| compound | symmetry | method | result |
|---|---|---|---|
| half-Heusler TiPtSn | - | HSE06 | calculated minimum vertical gap between the valence and conduction bands 2.18 eV |
| MgHg4Se5 | I-4m2 | HSE06 | calculated minimum vertical gap between the valence and conduction bands 0.41 eV |
| TiV2O7 | Pa-3 | HSE06 | calculated minimum vertical gap between the valence and conduction bands 3.45 eV |
| Rb2OsO2F4 | I4/mmm | HSE06 | calculated minimum vertical gap between the valence and conduction bands 3.11 eV |
| CsMgScS3 | Cmcm | HSE06 | calculated minimum vertical gap between the valence and conduction bands 3.57 eV |
| Cu2MgSiSe2S2 | C2 | r2SCAN | calculated minimum vertical gap between the valence and conduction bands 1.68 eV |
| n = 2 Ruddlesden–Popper Sr3Ti2O7 | - | HSE06 | calculated minimum vertical gap between the valence and conduction bands 3.76 eV; density ρ 5.09 g/cc; E_compound − E_competing phases -2 meV/atom |
| Ca3WO6 | R-3 | HSE06 | calculated minimum vertical gap between the valence and conduction bands 4.96 eV; density ρ 4.78 g/cc; E_compound − E_competing phases -69 meV/atom |
| KCdGeAs2 | P-1 | HSE06 | calculated minimum vertical gap between the valence and conduction bands 1.44 eV |
| Lu4Hf3O12 | P-1 | HSE06 | calculated minimum vertical gap between the valence and conduction bands 6.21 eV; calculated Eg (with SOC) 6.18 eV |
| CaTi2SnO6 | Amm2 | HSE06 | calculated minimum vertical gap between the valence and conduction bands 2.87 eV |
| LiNb2O5 | P1 | HSE06 | calculated minimum vertical gap between the valence and conduction bands 1.37 eV; density ρ 4.94 g/cc; E_compound − E_competing phases 55 meV/atom |
| RbBS2 | R-3c | HSE06 | calculated minimum vertical gap between the valence and conduction bands 3.86 eV; calculated Eg (with SOC) 3.86 eV |
| Ba6ZrO8 | I4/mmm | HSE06 | calculated minimum vertical gap between the valence and conduction bands 3.49 eV |
| Mn3Si2Se6 | P-31c | HSE06 | calculated minimum vertical gap between the valence and conduction bands 2.39 eV |
| La2MgGeO6 | R-3 | HSE06 | calculated minimum vertical gap between the valence and conduction bands 6.08 eV |